HSE06@PBE run on antifluorite K2Se finished: computed band gap = 3.0 eV
r²SCAN+SOC run on InGaO3 [R32] finished: computed band gap = 2.3 eV; vs expt.: InGaO3 (β-Ga2O3 type, C2/m): band gap = 3.3 eV (approximate)
PBEsol run on Sb6C5Se5 [Cm] finished: computed band gap = 0.0 eV
HSE03 run on PbSnSSe [P2/m] finished: computed band gap = 0.0 eV
HSE06 run on marcasite-type RuP2 finished: computed band gap = 1.1 eV; vs expt.: optical gap = 0.8 eV (300 K, direct)
AM05 run on Sr3ReH7 [P63/mmc], +1.5% uniaxial strain along [0001] finished: computed band gap = 1.0 eV
WC run on VAl [P-6m2], +4.5% biaxial strain in the (0001) plane, other dimensions held finished: computed band gap = 0.0 eV
HSE06 run on MgCdZnO3 [P3m1] finished: computed band gap = 1.2 eV
PBEsol run on YLuO3 [P-3m1] finished: computed band gap = 4.2 eV
PBEsol run on Zn2Sc3AlO8 [R-3m] finished: computed band gap = 3.3 eV
r2SCAN run on SrAl2B2O7 [R32], on the lattice of BaAl2B2O7 finished: computed band gap = 5.0 eV
HSE06@PBE run on InGa3Se3S [P3m1], -2% biaxial strain in the (0001) plane finished: computed band gap = 1.9 eV